First-principles data

Task: estimate the LAK on r2SCAN geometries result for an In atom (bonded to 5 O; 2.58 Å from the defect) at interstitial H (charge +1; as a hydroxyl; nearest metals Zn at 2.3 Å, In at 2.6 Å, In at 2.8 Å, In at 2.9 Å and Zn at 3.2 Å) in amorphous oxide of In and Zn in the atomic ratio 1:2 (remark: such values missed their lab check, which had only other elements; a learned potential made the glass).
Answer: indium-115 quadrupolar coupling C_Q 200 MHz

Task: estimate the HSE06 on r2SCAN geometries result for an In atom (bonded to 5 O at 2.06 to 2.22 Å) in amorphous In-Ga-Zn oxide (In:Ga:Zn = 2:1:1) (defect-free, quenched sample 7) (remark: such values missed their lab check, which had only other elements; a learned potential made the glass).
Answer: indium-115 quadrupolar coupling C_Q -171 MHz

Task: estimate the LAK on r2SCAN geometries result for an In atom (bonded to 6 O at 2.08 to 2.46 Å) in amorphous In-Ga oxide (In:Ga = 3:1) (defect-free, quenched sample 2) (remark: such values missed their lab check, which had only other elements; a learned potential made the glass).
Answer: indium-115 quadrupolar coupling C_Q -252 MHz

Q: What does HSE06 on r2SCAN geometries give for an In atom (bonded to 7 O at 2.18 to 2.42 Å) in non-crystalline In$_{2}$O$_{3}$ (defect-free quenched configuration #1) (remark: such values missed their lab check, which had only other elements; a learned potential made the glass)?
A: The indium-115 quadrupolar coupling C_Q is -151 MHz.

Q: What does HSE06 on r2SCAN geometries give for an In atom (with a share of the trapped electrons; neighbours O at 2.14, 2.14, 2.39 and 2.46 Å; nearest metal Zn at 2.60 Å; 1.85 Å from the defect) at an O vacancy holding one H (charge -1; as H on metal; the missing O was bonded to 2 In and 2 Zn; nearest metals Zn at 1.6 Å, In at 1.9 Å, Zn at 2.3 Å, In at 2.8 Å and Zn at 3.5 Å) in amorphous In-Ga-Zn-O (In:Ga:Zn = 1:1:2) (remark: such values missed their lab check, which had only other elements; a learned potential made the glass; metals trap two of the electrons, and in HSE06 such forms are almost never as stable as charge +1)?
A: The indium-115 quadrupolar coupling C_Q is -382 MHz and the quadrupolar asymmetry parameter η$_{Q}$ is 0.88.

Q: What does HSE06 on r2SCAN geometries give for an In atom (bonded to 6 O; 2.66 Å from the defect) at interstitial H (charge +1; as a hydroxyl; nearest metals Zn at 2.4 Å, Zn at 2.4 Å, Zn at 2.4 Å, In at 2.5 Å and In at 2.7 Å) in amorphous In-Zn oxide (In:Zn = 1:3) (remark: such values missed their lab check, which had only other elements; a learned potential made the glass; the sign means little, as η is near 1)?
A: The indium-115 quadrupolar coupling C_Q is 148 MHz.

Q: What does HSE06 on r2SCAN geometries give for an In atom (bonded to 5 O; to 6 O without the defect; 2.55 Å from the defect) at an O vacancy (charge 0; the missing O was bonded to 4 In; nearest metals In at 1.7 Å, In at 2.1 Å, In at 2.5 Å, In at 2.6 Å and Ga at 3.8 Å) in amorphous oxide of In and Ga in the atomic ratio 1:1 (remark: such values missed their lab check, which had only other elements; a learned potential made the glass; includes a lasting rearrangement of the glass)?
A: The indium-115 quadrupolar coupling C_Q is 312 MHz.

Q: What does r2SCAN with semicore states give for an In atom (bonded to 5 O at 2.05 to 2.27 Å) in amorphous In-Ga-Zn oxide (In:Ga:Zn = 10:1:1) (defect-free, quenched sample 1) (remark: such values missed their lab check, which had only other elements; a learned potential made the glass; the sign means little, as η is near 1)?
A: The indium-115 quadrupolar coupling C_Q is -200 MHz.